{"compound": "Ti6In2N", "space_group": "P-3m1", "method": "hybrid DFT (HSE06)", "remark": "doubtful: it includes the strain energy of another functional's geometry", "E_f [eV atom⁻¹]": -0.60}
{"compound": "Y₄Ni₄Ga", "space_group": "No. 12", "method": "MACE-MPA-0 (machine-learned potential)", "E_f [eV atom⁻¹]": -0.50}
{"compound": "Ca3Pt4Si2", "space_group": "C2/m", "method": "optB88-vdW", "remark": "doubtful: it includes the strain energy of another functional's geometry", "E_f [eV atom⁻¹]": -0.97}
{"compound": "Hf3Zr2C2N3", "space_group": "I4mm", "method": "DFT-PBEsol", "E_f [eV atom⁻¹]": -1.58}
{"compound": "SrTe", "space_group": "No. 194", "method": "hybrid DFT (HSE06)", "E_f [eV atom⁻¹]": -1.90}
{"compound": "Ti3Nb2C2N3", "space_group": "I4/mmm", "method": "DFT (r2SCAN)", "E_f [eV atom⁻¹]": -1.31}
{"compound": "BeCdSi₂P₄", "space_group": "No. 40", "method": "DFT (r2SCAN)", "E_f [eV atom⁻¹]": -0.20}
{"compound": "TiV₃C₂P₂", "space_group": "No. 156", "method": "DFT-PBEsol", "E_f [eV atom⁻¹]": -0.90}